Computed values

| Compound | Symmetry | System | Theory | Remark | Result | experimental value |
|---|---|---|---|---|---|---|
| B2PAs | #122 | -0.8% (100) biaxial strain | GFN1-xTB (tight binding) | - | computed bandgap 1.52 eV | - |
| Zr3V3N4 | R32 | - | PET-OMAD-S (machine-learned potential) | - | lowest zone-centre optic mode frequency (negative when imaginary) 162.7 cm^-1 | - |
| Sn6STe5 | #164 | at p = 1 GPa | SG4 | without LO-TO splitting | ω_max(Γ) 190 cm^-1 | - |
| IrRu3Sc4 | #229 | - | DFT (r2SCAN) | - | DOS within ~0.4 eV of EF 0.682 states/eV per atom; Voigt–Reuss–Hill shear modulus 68.38 GPa; aggregate Young's modulus Y (VRH) 179.5 GPa; maximum phonon frequency at Γ (simulation cell) 277.9 cm^-1; ΔE_mix vs. Pm-3m ScIr and Pm-3m ScRu -27.65 meV atom⁻¹; Poisson's ratio from the Hill-averaged bulk and shear moduli 0.312 | - |
| MgZnGeS4 | I-4 | +1.2% uniaxial strain along [110] | DFT-PBEsol | - | E(ε) − E(0) 0.572 meV atom⁻¹; stress along the uniaxial loading direction (positive for tension) 0.715 GPa | - |
| AuNiIr4 | #123 | - | HISS | - | cell volume per atom 13.9 A^3/atom | - |
| InZnAgSeS2 | #1 | - | DFT-PBEsol | doubtful: it relaxed to a cell whose proportions differ from the given one's by over 8% | cell volume per atom 23.2 A^3/atom | - |
| TiLiTe2 | #164 | - | DFT-PBEsol | - | formation enthalpy -0.85 eV/atom | - |
| Zn5Mg | #187 | at the lattice parameters of MgAl5 | r²SCAN+rVV10 | - | computed bandgap 0.00 eV | unstrained Zn5Mg (phase not stated): band gap = 0 eV (metallic, no gap) |
| SiSTe | #166 | - | rev-vdW-DF2 | - | cell volume per atom 22.9 A^3/atom | - |
| YPd5Sn | P4/mmm | - | WC | - | formation enthalpy -0.68 eV/atom | - |
| Mg5Cd2O7 | #160 | - | DFT-PBEsol | - | computed minimum direct band gap 1.009 eV | - |
| SnHfO4 | #12 | - | DFT (r2SCAN) | doubtful: two programs disagree under PBEsol | directionally averaged lattice thermal conductivity κL at room temperature 15.18 W/(m K); isotopically pure lattice thermal conductivity κ_pure at room temperature, averaged over x, y and z 15.32 W/(m K) | - |
| niobium metal | - | +2% (001) biaxial strain | hybrid DFT (HSE06) | - | DOS within ~0.2 eV of EF 1.292 states/eV per atom; average electron speed at the Fermi level 6.401 10⁵ m/s | - |
| In2ZrF6 | C2/m | -2% uniaxial strain along [100] | DFT (r2SCAN) | doubtful: the cell may not be fully relaxed | static k value 22.7 | - |
| Al2Ga3In3As8 | #160 | - | DFT (r2SCAN) | - | reciprocal of the direction-averaged inverse hole effective mass 0.147 m0 | - |